Computed values

r2SCAN meta-GGA gives HgMg4S5 in R3m, rhombohedral a density of 3.26 g/cm³, a decomposition energy ΔEd (compound minus competing phases) of 38 meV per atom and an atomisation energy per atom of 3.56 eV atom⁻¹.